Within PBEsol, BGaIn3NP4 in Cm is found to have a formation energy of -0.06 eV/atom.
Within MACE-MPA-0 (machine-learned potential), Cs2OsO2Cl4 in I4/mmm is found to have a formation energy of -1.49 eV/atom.
CoPtSi2 in P2_1 was studied in MACE-MPA-0 (machine-learned potential), where its formation energy equals -0.47 eV/atom.
Within r²SCAN+D3(BJ)+SOC, Cd2P3I in C2/c (remark: doubtful: it includes the strain energy of another functional's geometry) is found to have a formation energy of -0.38 eV/atom.
Within PBEsol, C5MoTa5 in P1 is found to have a formation energy of -0.61 eV/atom.
In3PdRh2Zr3 in P-62m was studied in MS-PBEl, where its formation energy equals -0.74 eV/atom.
Ag5Sn in Cmmm was studied in MACE-MPA-0 (machine-learned potential), where its formation energy equals -0.01 eV/atom.
Within r²SCAN+D3(BJ), As2Cs4Mg in R-3m (remark: doubtful: it includes the strain energy of another functional's geometry) is found to have a formation energy of -0.55 eV/atom.
Within PET-OMat-S (machine-learned potential), CoFeGaRu in F-43m is found to have a formation energy of -0.14 eV/atom.
Within PBEsol, Ag3Fr4NaS4 in C2/m is found to have a formation energy of -0.69 eV/atom.
Mg2O2S3Zn3 in P1 was studied in PBEsol, where its formation energy equals -1.39 eV/atom.
Within HSE06, Al3GaLa in I4mm (remark: doubtful: it includes the strain energy of another functional's geometry) is found to have a formation energy of -0.49 eV/atom.
CoNb3 in Pm-3n was studied in MACE-MPA-0 (machine-learned potential), where its formation energy equals -0.03 eV/atom.
CuIrS2 in P2_1/m was studied in LDA, where its formation energy equals -0.37 eV/atom.
Within vdW-DF-C09, GeSi5VW2 in Fmm2 (remark: doubtful: it includes the strain energy of another functional's geometry) is found to have a formation energy of -0.35 eV/atom.
Within HSE06+D3(BJ), TaCoTe2 in P21/c (remark: doubtful: it includes the strain energy of another functional's geometry) is found to have a formation energy of -0.26 eV/atom.
BaFe4Se8Sr in P4/m was studied in HSE06 (remark: not the ground state; doubtful: it includes the strain energy of another functional's geometry), where its formation energy equals -0.79 eV/atom.
Within r2SCAN, Br2O4Pb2SnTe in Amm2 is found to have a formation energy of -1.28 eV/atom.
NbSe4TaTe4Zr2 in C2/m was studied in PET-OMAD-S (machine-learned potential) (remark: doubtful: it includes the strain energy of another functional's geometry), where its formation energy equals -0.86 eV/atom.
Within HSE06, Ca4GeSTe4 in I4 is found to have a formation energy of -1.51 eV/atom.
Within optPBE-vdW, ordered Ta0.5Nb0.5As in Pc is found to have a formation energy of -0.56 eV/atom.
Within LDA, BaO9Pb2Sc4 in R-3m (remark: doubtful: it includes the strain energy of another functional's geometry) is found to have a formation energy of -3.26 eV/atom.
Within vdW-DF3-opt2, InAl3N2As2 in P3m1 (remark: doubtful: it includes the strain energy of another functional's geometry) is found to have a formation energy of -0.39 eV/atom.
Within optB86b-vdW, Ag2MgSe4Ti in I-4 (remark: doubtful: it includes the strain energy of another functional's geometry) is found to have a formation energy of -0.67 eV/atom.
Within r²SCAN+D3(BJ), MoSe4V in Pm is found to have a formation energy of -0.75 eV/atom.
Ir2Nb2V3Zr in C2 was studied in PBEsol, where its formation energy equals -0.39 eV/atom.
CrTi5 in Cmmm was studied in MACE-MPA-0 (machine-learned potential), where its formation energy equals 0.03 eV/atom.
B2 RhZn was studied in HSE06 (remark: doubtful: it includes the strain energy of another functional's geometry), where its formation energy equals -0.53 eV/atom.
Within PBEsol, CrWTiHf2N5 in Imm2 is found to have a formation energy of -1.31 eV/atom.
AuBa6Pt2 in P-31m was studied in WC (remark: doubtful: it includes the strain energy of another functional's geometry), where its formation energy equals -0.48 eV/atom.
Within BLYP, La3MgY2 in P4/mmm (remark: doubtful: it includes the strain energy of another functional's geometry) is found to have a formation energy of 0.03 eV/atom.
B2 AlPt in Pm-3m was studied in r2SCAN, where its formation energy equals -1.00 eV/atom. In the lab, AlPt (P213) shows a formation enthalpy of -1.04 eV/atom (298 K).